DFT results

Task: estimate the PET-OMAD-S (machine-learned potential) result for rhombohedral Mo3N4Zr3 (R32).
Answer: shear modulus (Hill average) 111.2 GPa, Young's modulus (Hill average) 288.9 GPa, elastic constant C11 389.5 GPa, elastic constant C12 129.8 GPa, elastic constant C13 191.8 GPa and elastic constant C33 347.7 GPa

Task: estimate the r2SCAN result for hexagonal AuZn5 (P-62m).
Answer: lowest optical phonon at the zone centre (negative if imaginary) 86.06 cm⁻¹

Q: What does PBEsol+SOC give for CuIn2SbSe2 (I-4m2) (remark: doubtful: it includes the strain energy of another functional's geometry)?
A: The energy of formation is -0.24 eV/atom.

Q: What does optB88-vdW give for trigonal C5MoSi3Ti (P3m1)?
A: The density of states within about 0.2 eV of the Fermi level is 0.335 states/eV per atom.

Q: What does r2SCAN give for tetragonal B7N5P2 (I-4m2)?
A: The energy of formation is -0.67 eV/atom.

Q: What does r2SCAN+SOC give for tetragonal AgAu2Mg2Ti2Zn (P-4m2)?
A: The calculated band gap is 0.00 eV.

Q: What does optB88-vdW give for tetragonal LaNi2P2 (I4/mmm) (pressurized to 2.5 GPa)?
A: The density of states within about 0.2 eV of the Fermi level is 0.396 states/eV per atom.

Q: What does HSE06 give for cubic HfSeTe (F-43m)?
A: The calculated band gap is 0.28 eV.

Q: What does HSE06 give for HfNi2Si2 (I4/mmm)?
A: The density of states within about 0.2 eV of the Fermi level is 0.316 states/eV per atom.

Q: What does WC give for monoclinic As4Li6LuY (C2/m)?
A: The energy of formation is -1.03 eV/atom.

Q: What does HSE06 give for chalcopyrite AgGaSe2?
A: The calculated smallest direct gap is 1.395 eV.
Experiment gives it a band gap of 1.83 eV.

Task: estimate the HSE06 result for rhombohedral ordered Sn0.75Ge0.25O2 (R-3).
Answer: highest zone-centre vibration of the computed cell 704.9 cm⁻¹ and energy of mixing from SnO2 and GeO2 in the Pa-3 structure 4.972 meV/atom

Task: estimate the PBEsol result for tetragonal FeNiRh (I4mm).
Answer: bulk modulus 216 GPa

Q: What does sX-LDA give for In4As2PSb (I-4)?
A: The calculated smallest direct gap is 0.279 eV.

Task: estimate the PBEsol result for orthorhombic Mo9TaTi2 (Immm).
Answer: energy of formation -0.13 eV/atom

Task: estimate the PBEsol result for tetragonal Ag2GeMgS4 (I-4) (in the unit cell of MgAg2SnS4).
Answer: lowest optical phonon at the zone centre (negative if imaginary) 39.52 cm⁻¹

Task: estimate the r2SCAN+D4 result for Mg2Zn2STe3 (Pmm2) (+3% uniaxial strain along [100]).
Answer: energy relative to the unstrained cell 4.081 meV/atom and uniaxial stress, positive in tension 1.526 GPa

Task: estimate the PET-OMat-S (machine-learned potential) result for hexagonal N2NbY (P6_3/mmc).
Answer: volume 12.3 Å³/atom

Q: What does r2SCAN give for rhombohedral BInPSb (R3m)?
A: The hole mass (harmonic mean over directions) is 0.159 m_e.

Task: estimate the PBEsol result for trigonal As2EuMg2 (P-3m1) (-1.5% biaxial strain parallel to (0001)).
Answer: density of states within about 0.2 eV of the Fermi level 1.045 states/eV per atom, spin polarisation near the Fermi level 98.67 %, largest spin moment on one atom 6.811 μB, energy relative to the unstrained cell 4.087 meV/atom and mean in-plane stress, positive in tension -1.900 GPa

Q: What does r2SCAN give for Cu10SnGe (C2/m) (at 1.5 GPa)?
A: The density of states within about 0.4 eV of the Fermi level is 0.274 states/eV per atom.

Q: What does HSE06 give for trigonal Cd3Sb2 (P-3m1) (in the unit cell of In3Sb2)?
A: The density of states within about 0.2 eV of the Fermi level is 0.324 states/eV per atom.

Task: estimate the rMS-RPBEl result for orthorhombic AgCoInPd (Pmmm) (in the unit cell of PtPdAgIn).
Answer: density of states within about 0.2 eV of the Fermi level 0.409 states/eV per atom, mean Fermi velocity 5.449 10⁵ m/s, spin polarisation near the Fermi level -7.49 % and largest spin moment on one atom 1.864 μB

Task: estimate the GW (G0W0 from PBEsol) result for orthorhombic Al2GaIn2Sb5 (Imm2).
Answer: calculated smallest direct gap 0.898 eV

Q: What does PBEsol give for hexagonal C2GaSnV4 (P-6m2)?
A: The volume is 12.3 Å³/atom.

Q: What does PBEsol give for tetragonal GaIr2Ti (I4/mmm)?
A: The density of states within about 0.2 eV of the Fermi level is 0.254 states/eV per atom, the mean Fermi velocity is 7.375 10⁵ m/s, the shear modulus (Hill average) is 113.1 GPa, the Young's modulus (Hill average) is 295.7 GPa, the elastic constant C11 is 366.2 GPa and the elastic constant C12 is 204.7 GPa.

Task: estimate the r2SCAN result for cubic AlHfLiPd (F-43m) (remark: doubtful: two programs disagree under PBEsol).
Answer: mean electron mass 1.01 m_e

Task: estimate the PET-OMat-S (machine-learned potential) result for trigonal ordered Ga0.25Al0.75N (P3m1) (pressurized to 15 GPa).
Answer: volume 10.2 Å³/atom

Q: What does PET-MAD-S 1.6+D3(BJ) (machine-learned potential) give for orthorhombic HfO8Si2Ti (C222) (-1.5% axial strain in the [010] direction)?
A: The energy relative to the unstrained cell is 1.581 meV/atom and the uniaxial stress, positive in tension is -3.119 GPa.

Q: What does PBEsol give for tetragonal AuGa6La (P4/mmm) (pressurized to 5 GPa)?
A: The volume is 18.3 Å³/atom.

Q: What does r2SCAN give for Mg3Cd3Se5Te (P3m1)?
A: The lowest optical phonon at the zone centre (negative if imaginary) is 22.26 cm⁻¹.

Task: estimate the r2SCAN result for zeta-C3V4.
Answer: phonon-limited resistivity at 300 K 33.5 μΩ cm